Crystal	Symmetry	System	Method	Remark	Result
tetragonal NaMgAsO4	I-4	-	WC	doubtful	hole effective mass (harmonic mean over directions) 6.764 mₑ
Ba2SrTa2O8	R-3m	-	PBEsol	doubtful	hole effective mass (harmonic mean over directions) 2.660 mₑ
Mg2MnN3	P-1	-	r2SCAN	-	hole effective mass (harmonic mean over directions) 2.294 mₑ; highest spin moment of any atom 1.405 μ_B
orthorhombic MgSiN2	Pna21	at 4 GPa	PBEsol	-	hole effective mass (harmonic mean over directions) 1.399 mₑ; median optical transition energy 8.895 eV
tetragonal K2CaI4	I4/mmm	-	LDA	-	hole effective mass (harmonic mean over directions) 1.157 mₑ
RbKCu2C4	P-4m2	-	r2SCAN	doubtful	hole effective mass (harmonic mean over directions) 1.104 mₑ
monoclinic BaYLiS3	P21/m	-	TASK	doubtful	hole effective mass (harmonic mean over directions) 1.130 mₑ
orthorhombic RbHg2ScTe4	I222	+1.5% shear deformation between [010] and [100]	HLE16	-	hole effective mass (harmonic mean over directions) 2.470 mₑ
orthorhombic C6H11NO2	Pna21	under an applied pressure of 6 GPa	rVV10	doubtful	hole effective mass (harmonic mean over directions) 1.761 mₑ
BaSrTl2I6	R3	+4.5% uniaxial strain along [0001], other dimensions held	PBEsol+D3	doubtful: it relaxed to a cell whose proportions differ from the given one's by over 8%	hole effective mass (harmonic mean over directions) 1.077 mₑ; strain energy 2.713 meV per atom; uniaxial stress (+ tensile, − compressive) 0.468 GPa
RbK4AuAs2	R-3m	-	LAK	doubtful	hole effective mass (harmonic mean over directions) 0.983 mₑ
monoclinic ordered MgZnSi0.5Ge0.5O4	Cm	-	PBEsol	doubtful	hole effective mass (harmonic mean over directions) 3.268 mₑ
tetragonal ordered MgSe0.5S0.25Te0.25	I-42m	-	PBEsol	doubtful	hole effective mass (harmonic mean over directions) 0.672 mₑ
orthorhombic Cs2TlCl3	Immm	-	mTASK	doubtful	hole effective mass (harmonic mean over directions) 1.866 mₑ
triclinic HgGe2O5	P-1	-	r2SCAN	doubtful	hole effective mass (harmonic mean over directions) 2.944 mₑ
triclinic C16H2Br2F10N4	P-1	under an applied pressure of 4 GPa	LDA	-	hole effective mass (harmonic mean over directions) 2.094 mₑ
rhombohedral ZnAl4As4S	R3m	(0001)-plane biaxial strain: -3.6%, cell clamped out of plane	TASK	-	hole effective mass (harmonic mean over directions) 0.399 mₑ
scheelite lutetium orthovanadate	-	+2.25% shear deformation between [001] and [100]	PBEsol	-	hole effective mass (harmonic mean over directions) 1.996 mₑ; strain energy 1.055 meV per atom; shear component of the stress tensor 1.324 GPa
orthorhombic Fr3KBr4	Cmmm	uniaxial strain ∥ [010]: -1.5%	HSE06	doubtful	hole effective mass (harmonic mean over directions) 1.280 mₑ
tetragonal scandium niobate	P-4m2	-	PBEsol	-	hole effective mass (harmonic mean over directions) 1.265 mₑ
In3Ga4P6As	Cm	-0.75% biaxial strain in the (100) plane	r2SCAN	-	hole effective mass (harmonic mean over directions) 0.202 mₑ; strain energy 1.328 meV per atom; mean in-plane normal stress in the tension-positive convention -1.183 GPa
tetragonal ZnSc2GeN4	I-42m	-	PBEsol	-	hole effective mass (harmonic mean over directions) 2.847 mₑ; Hill shear modulus 48.45 GPa; Hill-averaged Young's modulus 131.6 GPa; elastic tensor component C11 189.5 GPa; elastic tensor component C12 141.0 GPa
trigonal barium magnesium tantalate	P-3m1	under an applied pressure of 6 GPa	HSE06	doubtful	hole effective mass (harmonic mean over directions) 1.210 mₑ
triclinic C7H6ClNO2	P-1	under an applied pressure of 6 GPa	LDA	-	hole effective mass (harmonic mean over directions) 1.991 mₑ
monoclinic C16H12S2	P21	-	SCC-DFTB+LJ (tight binding)	doubtful	hole effective mass (harmonic mean over directions) 6.243 mₑ
monoclinic RbInI4O12	C2	+1% isotropic strain within the (001) plane	GLLB-SC	doubtful	hole effective mass (harmonic mean over directions) 4.569 mₑ
Y2SeO6	I-42m	-	LDA	doubtful	hole effective mass (harmonic mean over directions) 2.093 mₑ
orthorhombic titanium orthosilicate	Cmmm	-	r2SCAN	-	hole effective mass (harmonic mean over directions) 1.758 mₑ; Hill shear modulus 160.9 GPa; Hill-averaged Young's modulus 402.5 GPa; Poisson's ratio from the Hill-averaged bulk and shear moduli 0.251; longitudinal wave velocity of the polycrystalline aggregate 10.65 km/s
CaBeSbH	P3m1	-	PBEsol+D3(BJ)	-	hole effective mass (harmonic mean over directions) 1.366 mₑ
orthorhombic LuTiNO2	Imma	-	PBEsol	-	hole effective mass (harmonic mean over directions) 0.240 mₑ; median optical transition energy 3.839 eV
trigonal RbNiO6I	P312	under an applied pressure of 1.5 GPa	PBEsol	doubtful	hole effective mass (harmonic mean over directions) 4.010 mₑ
rhombohedral ordered Hf0.75Zr0.25S2	R-3m	uniaxial strain ∥ [1-100]: +1.2%	optB88-vdW	-	hole effective mass (harmonic mean over directions) 0.354 mₑ